Simulation summary

At the LDA level, Si_As (site 1 of 2) in Zn2Sn2NAs3 in C2 (1 in 12) (remark: doubtful: the moment doesn't fit the electron count, so bands are partly filled on this k-mesh) shows a total spin moment per cell of 0.874 μB and a largest atomic spin magnetic moment of 0.340 μB.
According to HSE06, a (100) slab of cadmium zinc sulfide (CdZnS2) in P-4m2 (13.8 Å film) has a specific surface energy of 0.4 J/m^2.
According to rVV10, molybdenum vanadium rhenium sulfide (Mo2VReS8) in Imm2 has a calculated band gap of 0.5 eV.
At the HSE06 level, Sn_Pd in intermetallic Pd2In3 in P-3m1 (1 in 12) (remark: doubtful) shows a DOS within ~0.4 eV of EF of 0.204 states/eV per atom.
According to GFN1-xTB (tight binding), B3AlNAsP2 in Pm has an effective mass of electrons of 0.27 m_e.
According to HSE06, a (010) slab of intermetallic PdZn5 in Amm2 (8.4 Å film) has a calculated band gap of 0.0 eV.
At the HSE06 level, Te_Se (3-fold site) in molybdenum gallium selenide (Mo4GaSe8) in I-4m2 (1 in 16) shows a DOS within ~0.4 eV of EF of 0.043 states/eV per atom, a spin polarization around the Fermi energy of -42.04 %, a total spin moment per cell of 2 μB and a largest atomic spin magnetic moment of 0.237 μB.
According to r2SCAN, Ta_Zr in intermetallic Mg2ZrNi9 in R-3m (1 in 4) has a DOS within ~0.4 eV of EF of 0.878 states/eV per atom.
At the SevenNet-l3i5 (machine-learned potential) level, a neutral Mg vacancy in MgB2S4 in I4/m (56-atom cell, from the pure elements) shows a ΔEf of 1.5 eV.
At the r²SCAN+D3(BJ) level, As_O (site 4 of 5) in strontium pyrotantalate in Cmcm (1 in 28) shows an energy of substitution of 6.6 eV.
At the r2SCAN level, Vac_Co× (site 4 of 4) in hafnium cobalt phosphide (Hf2Co12P7) in P-6 (42-atom cell) shows a DOS within ~0.4 eV of EF of 0.444 states/eV per atom, a spin polarization around the Fermi energy of 7.25 %, a total spin moment per cell of 10.6 μB and a largest atomic spin magnetic moment of 1.300 μB.
According to HSE06, Si_Ge in YAlGeO5 in Pbam (1 in 4) has an energy of substitution of -3.1 eV.
According to PBEsol+DMFT, B_i× in intermetallic MnFe5Co6 in Immm (24-atom cell) has a max. long-lived d moment (PM state) of 3.023 μB and an instantaneous d-shell moment (maximum over sites) of 3.309 μB.
At the HSE06+D3(BJ) level, Pt3ZrTeSe7 in P3m1 shows a DOS within ~0.4 eV of EF of 0.119 states/eV per atom.
At the HSE06 level, YScCu2O2Se2 in P4mm shows a calculated width of the largest electronic gap close to EF of 2.188 eV and a calculated energy gap between occupied and unoccupied states of 2.188 eV.
At the r²SCAN+rVV10 level, Al_Mn× (site 2 of 2) in intermetallic Mn4CuAl5 in P4/mmm (40-atom cell, from the pure elements) (remark: doubtful: it includes the strain energy of another functional's geometry) shows a ΔEf of 0.6 eV.